Calculated properties

Within PBEsol, a F atom occupying a C lattice site (F(C)) in beta-SiC (charge +2, 1 unpaired electron) (remark: from a small supercell, whose images affect the defect strongly; rough, as an atom is too loosely held to be harmonic) is found to have a F self-force constant along the softest principal axis of 1.7 eV/Å², a middle eigenvalue of the on-site force-constant matrix of F of 1.7 eV/Å² and an on-site spring constant k_max of fluorine in the direction of greatest stiffness of 3.4 eV/Å².